- monoclinic ZnGeAsP (No. 9), bands: hse06, direction: fastest, kelvin: 300, field: 100, length: 50, height: 0.225: ensemble Monte Carlo (on r2SCAN's valleys corrected by HSE06, with an input set by hand) (remark: with an input chosen by hand) maximum drift velocity of electrons 1.311 10⁷ cm/s, field at which electrons reach 90% of their maximum velocity 8.6 kV/cm, fall of the electrons' velocity between the field of its maximum and twice that field 15 %, drift velocity of electrons at 100 kV/cm 0.77 10⁷ cm/s, mean energy of electrons at 100 kV/cm 0.391 eV, mean velocity of electrons over their first 50 nm at 100 kV/cm 2.17 10⁷ cm/s
- clinopyroxene ZnSiO3 (C2/c): ensemble Monte Carlo (on r2SCAN's valleys corrected by HSE06) (remark: still rising where the simulation ends) maximum drift velocity of electrons 2.38 10⁷ cm/s